DFT results

crystal  space group  system  theory  remark  largest local magnetic moment (spin contribution) [μ_B]
ScAl3O6  R3  Zr substituting for Sc, 1 in 4  GGA-PBE  doubtful  0.498
AgZr2  -  (001) film, about 12 Å thick, with Ti for the outermost Zr  r²SCAN  -  1.425
V2CrAuO7  C2  -  LDA  -  2.434
NiClI  R3m  sheet, 2 layers  MS2  -  1.520